First-principles data

When CsBSe3 (P21/c) is calculated with r²SCAN+rVV10, the magnitude of the B quadrupole coupling constant is 0.316 MHz and the highest pure quadrupole resonance frequency of boron is 0.158 MHz. We ran r2SCAN on PdPt5Sb2 (Pbam) and found that its maximum ρλ over the transport axes is 20.8 ×10⁻¹⁶ Ω m². When MgSiO3 post-perovskite is calculated with r²SCAN shifted to the HSE06 gap, the refractive index n along [100] at λ = 589 nm is 1.78, the refractive index along the b axis at 589 nm is 1.76 and the refractive index for 589 nm light polarised parallel to the c-axis is 1.74. As measured, MgSiO3 (clinoenstatite) has a refractive index of 1.66 (at 589 nm, single listed index) and a refractive index of 1.654 (at 589 nm, single listed index). When Pb2PaBr8 (C2/m) is calculated with r²SCAN+rVV10, the me* is 34.00 m₀. When TiCu2P (I41/amd) is calculated with r2SCAN, the Im ε_inter at ħω = 3 eV is 13 and the Im ε_inter at ħω = 5 eV is 8.0. When Ba2SnO2Se2 (I4/mmm) is calculated with r2SCAN, the ab-plane hole mass is 0.63 m₀ and the c-axis hole effective mass is 4.2 m₀. We ran r²SCAN+rVV10 on La3FeSb (Pm-3m) and found that its CIELAB lightness is 75, its color coordinate a* is -1, its CIELAB b* (+ yellow, − blue) is 2 and its CIE 1976 a,b chroma is 2. When C24H32Cl2N8O2Pt (P-1) is calculated with r²SCAN+rVV10, the magnitude of the Cl quadrupole coupling constant is 40.7 MHz and the highest pure quadrupole resonance frequency of chlorine is 20.4 MHz. We ran r2SCAN on ScMg15 (P-6m2) and found that its PDOS(EF) of scandium 3d orbitals per eV per atom of Sc is 2.00. We ran r²SCAN+U on Tl2NpI2Br4 (C2/m) and found that its shortest Np–Br distance is 2.77 Å, its shortest Np–I distance is 3.01 Å and its shortest Tl–Br distance is 3.40 Å. We ran r2SCAN on SrHf3N4 (P63/mmc) and found that its reflectivity (450 nm) is 9 %, its reflectivity (550 nm) is 68 %, its reflectivity (633 nm) is 83 % and its reflectivity (650 nm) is 82 %. We ran r²SCAN+rVV10 on TiSe3 (P21/m) and found that its elastic stiffness constant C44 is 19.2 GPa, its elastic stiffness constant C55 is 7.8 GPa, its elastic stiffness constant C66 is 26.2 GPa, its elastic stiffness constant C15 is -0.5 GPa, its elastic stiffness constant C25 is 0.1 GPa and its elastic stiffness constant C35 is 0.6 GPa. When HfFeIrIn (F-43m) is calculated with r2SCAN, the DOS at EF with SOC is 0.46 per eV per atom. When Ba2SrGeO (P4/mmm) is calculated with r²SCAN+rVV10, the optical dielectric constant (real part, 633 nm) is 5.9 and the imaginary part of the dielectric function at 633 nm is 11. We ran r²SCAN+U+rVV10 shifted to the HSE06 gap on NaTlMnBr6 (P312) and found that its refractive index for 589 nm light polarised normal to the c axis is 2.55 and its refractive index for 589 nm light polarised parallel to the c-axis is 2.33. When NaSc(BH4)4 (Cmcm) is calculated with r2SCAN, the energy offset between the first and second valence bands is 0.01 eV.